Calculated properties

Mn₅Ir (P6̄2m), Ni_Mn (next to 2 Ir and 10 Mn), 1 in every 30 substituted
functional: PBEsol
energy of substitution: 0.1 eV

ferroelectric lithium tantalate (R3c), Na_Li, 1 in every 8 substituted
functional: PBEsol
energy of substitution: 0.7 eV

Pt₂AgCuAl₄ (Pmm2), Cd_Al (site 4 of 4), 1 in every 16 substituted
functional: r2SCAN
energy of substitution: 0.8 eV

Mg2SiO4 (Fd-3m), Te substituting for Si, 1 in 8
functional: r2SCAN+D4
energy of substitution: 7.6 eV

Ba₃SSe₂ (P3̄m1), N_S, 1 in every 4 substituted
functional: PET-OMat-S (machine-learned potential)
energy of substitution: 4.8 eV

Ca3Mg7Zn4 (C2/m), Cd substituting for Mg (3-fold site), 1 in 21
functional: r2SCAN
energy of substitution: -0.3 eV

A15 V₃Sb, Bi_Sb, 1 in every 8 substituted
functional: PET-MAD-S 1.6 (machine-learned potential)
energy of substitution: 1.4 eV

La₃ZnO₆ (Cmc2₁), Ga_Zn, 1 in every 4 substituted
functional: PBEsol
energy of substitution: -3.0 eV

La₂Pd₃AgP₄ (C222), Cu_Pd (4-fold site), 1 in every 9 substituted
functional: HSE06
energy of substitution: 0.9 eV

Cd₄Hg₂SSe₅ (R3), As_Hg (site 1 of 2), 1 in every 4 substituted
functional: BLYP
remark: doubtful: it includes the strain energy of another functional's geometry
energy of substitution: 2.0 eV

RbGeFBr₂ (P2₁/m), In_Ge, 1 in every 6 substituted
functional: HSE06
energy of substitution: 0.3 eV

CdGa₄Sb₄Se (Cm), Sn_Sb (site 2 of 4), 1 in every 12 substituted
functional: HSE06
energy of substitution: 1.1 eV

Hf2Ti3C4 (C2/m), B substituting for C (next to 1 Hf and 5 Ti), 1 in 12
functional: MACE-MPA-0 (machine-learned potential)
energy of substitution: 1.3 eV

Sc₂AgGa₂ (C2/m), Zr_Sc (next to 4 Ag and 6 Ga), 1 in every 12 substituted
functional: HSE06
energy of substitution: 0.3 eV

Ba2CuO3 (Immm), Ru substituting for Cu, 1 in 5
functional: r2SCAN+D3(BJ)-ATM
remark: doubtful: it includes the strain energy of another functional's geometry
energy of substitution: -0.4 eV

VCo₃ (Pm3̄m), Ru_V, 1 in every 8 substituted
functional: rev-vdW-DF2
remark: doubtful: it includes the strain energy of another functional's geometry
energy of substitution: 1.8 eV

Hf3Si2 (P4/mbm), Fe substituting for Hf (6-fold site), 1 in 18
functional: LDA
remark: doubtful: it includes the strain energy of another functional's geometry
energy of substitution: 2.4 eV

PbSi₅Ge₆ (P3m1), As_Ge (site 2 of 6), 1 in every 18 substituted
functional: PBEsol
energy of substitution: 0.0 eV

cubic antiperovskite Ca₃GeO (Pm3̄m), Na_Ca, 1 in every 24 substituted
functional: AM05
remark: doubtful: it includes the strain energy of another functional's geometry
energy of substitution: 0.8 eV

YPdZn (P31m), Au_Zn, 1 in every 9 substituted
functional: vdW-DF-cx
remark: doubtful: it includes the strain energy of another functional's geometry
energy of substitution: -0.4 eV

HgIn₄P₄S (R3m), Ge_In (site 2 of 4), 1 in every 16 substituted
functional: r2SCAN
energy of substitution: 1.4 eV

YZr₃C₂S₂ (P3m1), N_C (next to 6 Zr), 1 in every 8 substituted
functional: PBEsol
energy of substitution: -1.7 eV

MgCd₃Te₄ (Pmm2), Ga_Cd (site 1 of 2), 1 in every 12 substituted
functional: r2SCAN
energy of substitution: 1.2 eV

BaCuSn (P6₃/mmc), Au_Cu, 1 in every 8 substituted
functional: BEEF-vdW
remark: doubtful: it includes the strain energy of another functional's geometry
energy of substitution: -0.8 eV